Q: What does DFT-r2SCAN give for vacancy-mediated migration of manganese in tetragonal NbAl3 in No. 139 (on the Al sublattice, in a pair with one Al vacancy)?
A: The Bader charge on Mn at the saddle point is 0.17 e, the μ(Mn) at the transition state is 3.94 μ_B, the defect relaxation volume in the saddle-point configuration is 0.0 Å^3, the closest Mn-Al contact in the saddle-point configuration is 2.62 angstrom and the closest Mn-Nb contact in the saddle-point configuration is 2.69 angstrom.

Q: What does DFT-r2SCAN give for vacancy-mediated migration of manganese in hexagonal VN in No. 187 (on the N sublattice, in a pair with one N vacancy)?
A: The Bader charge of Mn in the lowest-energy configuration is -0.73 e, the μ(Mn) in the lowest-energy state is 0.13 μ_B, the ground-state relaxation volume is 8.8 Å^3, the nearest manganese-nitrogen separation in the lowest-energy state is 1.99 angstrom and the nearest manganese-vanadium separation in the lowest-energy state is 2.04 angstrom.

Q: What does r2SCAN+rVV10 give for single Mn atom on suspended pristine single-layer h-BN, 2% biaxial tension applied (where the adatom comes to rest)?
A: The Bader effective charge of Mn, positive for electron loss is 0.05 e, the Hirshfeld spin population of Mn, N↑ − N↓ is 5.01 μ_B, the total magnetic moment is 5 μ_B, the nearest-neighbor Mn–N distance is 3.49 angstrom and the nearest-neighbor Mn–B distance is 3.57 angstrom.

Task: estimate the DFT-r2SCAN result for manganese on an osmium site at an I2-type (0001) stacking fault in hexagonal Os in No. 194.
Answer: Bader charge on Mn at the site closest to the fault plane 0.82 e, d_min(Mn–X) at the site nearest the fault plane, X = any neighboring atom 2.694 angstrom, Bader charge on Mn in the bulk-like region far from the fault 0.78 e, distance between Mn and its closest neighboring atom, far from the fault 2.668 angstrom and relaxation volume at a bulk-like site far from the fault plane -1.2 Å^3

Task: estimate the r2SCAN on r2SCAN+rVV10 geometries result for a Mn atom (in C5H5Mn; bonded to 5 C, and to Si of the surface) of the adsorbed product of the step Si-H* + MnCp2 → Si-Mn(C5H5)* + CpH on Si(100)-(2×1):H with H–Si–Si–H dimers (adsorbate coverage of 0.85 per nm²) (remark: the product may have lower forms; less sure, as electrons probably drifted into a level that the hole pulls down).
Answer: final-state partial charge on Mn from Bader analysis, including the charge of the core hole 0.90 e, spin magnetic moment localised on the manganese site with the core-level vacancy present 3.40 μ_B and Bader electron gain ΔN of the adsorbate in response to core ionization (overestimates the transferred charge) 0.68